Simulation summary

According to r2SCAN+rVV10, C₁₀H₉BrN₄S in P1̄ has a field gradient Vzz (S) of 22.3 ×10²¹ V/m², a field gradient's asymmetry (S) of 0.50, a quadrupole coupling size (S) of 37.5 MHz, a highest NQR line (S) of 19.5 MHz, a field gradient Vzz (Br) of 74.6 ×10²¹ V/m² and a field gradient's asymmetry (Br) of 0.09.
At the r2SCAN meta-GGA level, NaSrP₃O₉ in P1̄ shows a field gradient Vzz (Na) of 1.05 ×10²¹ V/m², a field gradient's asymmetry (Na) of 0.79, a quadrupole coupling size (Na) of 2.65 MHz, a highest NQR line (Na) of 1.46 MHz, a field gradient Vzz (Sr) of 5.83 ×10²¹ V/m² and a field gradient's asymmetry (Sr) of 0.32.
At the r2SCAN+rVV10 level, C₅H₈IN₃ in P2₁/c shows a field gradient Vzz (I) of -2.89 ×10²¹ V/m², a field gradient's asymmetry (I) of 0.92, a quadrupole coupling size (I) of 48.1 MHz and a highest NQR line (I) of 12.9 MHz.
At the r2SCAN+rVV10 level, C₁₆H₁₆CuN₂O₁₀ in P1̄ shows a field gradient Vzz (N) of -2.32 ×10²¹ V/m², a field gradient's asymmetry (N) of 0.37, a quadrupole coupling size (N) of 1.15 MHz, a highest NQR line (N) of 0.966 MHz, a field gradient Vzz (Cu) of -16.4 ×10²¹ V/m² and a field gradient's asymmetry (Cu) of 0.25.
At the r2SCAN+rVV10 level, Tl₂RhCl₆ in R3̄ shows a field gradient Vzz (Tl) of 1.90 ×10²¹ V/m², a field gradient's asymmetry (Tl) of 0.00, a field gradient Vzz (Rh) of -1.02 ×10²¹ V/m², a field gradient's asymmetry (Rh) of 0.00, a field gradient Vzz (Cl) of 17.2 ×10²¹ V/m² and a field gradient's asymmetry (Cl) of 0.04.
At the r2SCAN meta-GGA level, KUBS4 in P21/m shows a field gradient Vzz (K) of 1.28 ×10²¹ V/m², a field gradient's asymmetry (K) of 0.45, a quadrupole coupling size (K) of 1.86 MHz, a highest NQR line (K) of 0.961 MHz, a field gradient Vzz (B) of 0.27 ×10²¹ V/m² and a field gradient's asymmetry (B) of 0.48.
At the r2SCAN+rVV10 level, Sr₂OSe in P4/nmm shows a field gradient Vzz (O) of -0.91 ×10²¹ V/m², a field gradient's asymmetry (O) of 0.00, a quadrupole coupling size (O) of 0.564 MHz, a highest NQR line (O) of 0.169 MHz, a field gradient Vzz (Se) of -2.70 ×10²¹ V/m² and a field gradient's asymmetry (Se) of 0.00.
At the r2SCAN meta-GGA level, YPd₂Ga₃ in P6/mmm shows a field gradient Vzz (Ga) of -7.20 ×10²¹ V/m², a field gradient's asymmetry (Ga) of 0.10, a quadrupole coupling size (Ga) of 29.8 MHz and a highest NQR line (Ga) of 14.9 MHz.
According to r2SCAN meta-GGA, Na₇Y₂(P₃O₁₀)(P₂O₇)₂ in P2/c has a field gradient Vzz (Y) of -4.92 ×10²¹ V/m² and a field gradient's asymmetry (Y) of 0.88.
At the r2SCAN+rVV10 level, NbTe2I2 in C2/m shows a field gradient Vzz (Nb) of 8.16 ×10²¹ V/m², a field gradient's asymmetry (Nb) of 0.26, a quadrupole coupling size (Nb) of 63.1 MHz, a highest NQR line (Nb) of 10.5 MHz, a field gradient Vzz (I) of -39.4 ×10²¹ V/m² and a field gradient's asymmetry (I) of 0.88.
According to r2SCAN meta-GGA, CsAgTiO3 in C2/c has a field gradient Vzz (Ti) of 3.14 ×10²¹ V/m², a field gradient's asymmetry (Ti) of 0.46, a quadrupole coupling size (Ti) of 18.8 MHz and a highest NQR line (Ti) of 3.93 MHz.
At the r2SCAN+rVV10 level, LiBaNpSe₃ in Cmcm shows a field gradient Vzz (Li) of -0.042 ×10²¹ V/m², a field gradient's asymmetry (Li) of 0.02, a quadrupole coupling size (Li) of 0.040 MHz, a highest NQR line (Li) of 0.020 MHz, a field gradient Vzz (Ba) of -2.44 ×10²¹ V/m² and a field gradient's asymmetry (Ba) of 0.75.
At the r2SCAN+rVV10 level, KAgZnSe₂ in Cmme shows a field gradient Vzz (K) of -0.83 ×10²¹ V/m², a field gradient's asymmetry (K) of 0.87, a quadrupole coupling size (K) of 1.21 MHz, a highest NQR line (K) of 0.678 MHz, a field gradient Vzz (Ag) of -20.0 ×10²¹ V/m² and a field gradient's asymmetry (Ag) of 0.41.
According to r2SCAN meta-GGA, Fe2Pd6Au in C2/m has a field gradient Vzz (Fe) of -2.14 ×10²¹ V/m² and a field gradient's asymmetry (Fe) of 0.40.
According to r2SCAN meta-GGA, Ni₃Ga₄ in Ia3̄d has a field gradient Vzz (Ni) of -1.43 ×10²¹ V/m², a field gradient's asymmetry (Ni) of 0.25, a quadrupole coupling size (Ni) of 5.59 MHz and a highest NQR line (Ni) of 2.82 MHz.
According to r2SCAN meta-GGA, SrNi₂Cu in R3m has a field gradient Vzz (Sr) of -9.26 ×10²¹ V/m², a field gradient's asymmetry (Sr) of 0.00, a quadrupole coupling size (Sr) of 68.3 MHz, a highest NQR line (Sr) of 11.4 MHz, a field gradient Vzz (Cu) of 5.84 ×10²¹ V/m² and a field gradient's asymmetry (Cu) of 0.00.
According to r2SCAN meta-GGA, Sr₈Mn₂PtN₈ in C2/m has a field gradient Vzz (Mn) of -1.71 ×10²¹ V/m², a field gradient's asymmetry (Mn) of 0.21, a quadrupole coupling size (Mn) of 13.7 MHz and a highest NQR line (Mn) of 4.06 MHz.
According to r2SCAN+U+rVV10, CsTl2CuCl5 in I422 has a field gradient Vzz (Tl) of -8.58 ×10²¹ V/m², a field gradient's asymmetry (Tl) of 0.35, a field gradient Vzz (Cu) of -17.9 ×10²¹ V/m², a field gradient's asymmetry (Cu) of 0.13, a quadrupole coupling size (Cu) of 95.0 MHz and a highest NQR line (Cu) of 47.7 MHz.
According to r2SCAN meta-GGA, VW₂MoCr in P2₁/m has a field gradient Vzz (V) of 0.39 ×10²¹ V/m², a field gradient's asymmetry (V) of 0.94, a quadrupole coupling size (V) of 0.491 MHz, a highest NQR line (V) of 0.095 MHz, a field gradient Vzz (Mo) of -1.66 ×10²¹ V/m² and a field gradient's asymmetry (Mo) of 0.49.
At the r2SCAN meta-GGA level, Ta4Nb3W2 in C2/m shows a field gradient Vzz (W) of -4.30 ×10²¹ V/m² and a field gradient's asymmetry (W) of 0.55.
At the r2SCAN+rVV10 level, Ba₃In₂I₈ in C2/m shows a field gradient Vzz (In) of -2.21 ×10²¹ V/m², a field gradient's asymmetry (In) of 0.93, a quadrupole coupling size (In) of 41.3 MHz and a highest NQR line (In) of 6.38 MHz.
At the r2SCAN+rVV10 level, C₄H₁₀N₈NiS₂ in C2/c shows a field gradient Vzz (Ni) of -16.6 ×10²¹ V/m², a field gradient's asymmetry (Ni) of 0.33, a quadrupole coupling size (Ni) of 65.1 MHz, a highest NQR line (Ni) of 33.1 MHz, a field gradient Vzz (S) of 21.6 ×10²¹ V/m² and a field gradient's asymmetry (S) of 0.39.
At the r2SCAN+rVV10 level, C₇H₁₁Cl₃O in P1̄ shows a field gradient Vzz (O) of -18.1 ×10²¹ V/m², a field gradient's asymmetry (O) of 0.28, a quadrupole coupling size (O) of 11.2 MHz and a highest NQR line (O) of 3.31 MHz.
According to r2SCAN meta-GGA, Zr₃NiCuAuAl₃ in P6̄ has a field gradient Vzz (Al) of 0.92 ×10²¹ V/m², a field gradient's asymmetry (Al) of 0.12, a quadrupole coupling size (Al) of 3.28 MHz and a highest NQR line (Al) of 0.981 MHz.
At the r2SCAN+rVV10 level, Tl₃Bi₃NpS₈ in R3̄m shows a field gradient Vzz (Tl) of -7.43 ×10²¹ V/m², a field gradient's asymmetry (Tl) of 0.21, a field gradient Vzz (Bi) of 6.06 ×10²¹ V/m², a field gradient's asymmetry (Bi) of 0.82, a quadrupole coupling size (Bi) of 61.9 MHz and a highest NQR line (Bi) of 9.73 MHz.
At the r2SCAN+rVV10 level, C14H10N4O6S in P-1 shows a field gradient Vzz (S) of -21.1 ×10²¹ V/m², a field gradient's asymmetry (S) of 0.78, a quadrupole coupling size (S) of 35.4 MHz and a highest NQR line (S) of 19.5 MHz.
According to r2SCAN meta-GGA, CrFe₃Rh₁₂ in P4/mmm has a field gradient Vzz (Cr) of -0.29 ×10²¹ V/m², a field gradient's asymmetry (Cr) of 0.00, a quadrupole coupling size (Cr) of 1.05 MHz and a highest NQR line (Cr) of 0.525 MHz.
According to r2SCAN meta-GGA, ScZrC in P21/c has a field gradient Vzz (Sc) of 0.69 ×10²¹ V/m², a field gradient's asymmetry (Sc) of 0.78, a quadrupole coupling size (Sc) of 3.65 MHz, a highest NQR line (Sc) of 0.732 MHz, a field gradient Vzz (Zr) of -2.10 ×10²¹ V/m² and a field gradient's asymmetry (Zr) of 0.49.
According to r2SCAN meta-GGA, La₆AuIn in I4/mmm has a field gradient Vzz (In) of -6.32 ×10²¹ V/m², a field gradient's asymmetry (In) of 0.00, a quadrupole coupling size (In) of 118 MHz and a highest NQR line (In) of 19.7 MHz.
According to r2SCAN+rVV10, AgHg₂GaTe₄ in I4̄2m has a field gradient Vzz (Te) of -20.0 ×10²¹ V/m² and a field gradient's asymmetry (Te) of 0.83.
According to r2SCAN+U+rVV10, FeIBr5 in C2/c has a field gradient Vzz (Fe) of 7.11 ×10²¹ V/m², a field gradient's asymmetry (Fe) of 0.52, a field gradient Vzz (I) of -122 ×10²¹ V/m², a field gradient's asymmetry (I) of 0.88, a quadrupole coupling size (I) of 2037 MHz and a highest NQR line (I) of 550 MHz.
According to r2SCAN meta-GGA, TiPd3Al in Cmcm has a field gradient Vzz (Ti) of 1.30 ×10²¹ V/m², a field gradient's asymmetry (Ti) of 0.01, a quadrupole coupling size (Ti) of 7.74 MHz, a highest NQR line (Ti) of 1.66 MHz, a field gradient Vzz (Al) of 0.73 ×10²¹ V/m² and a field gradient's asymmetry (Al) of 0.25.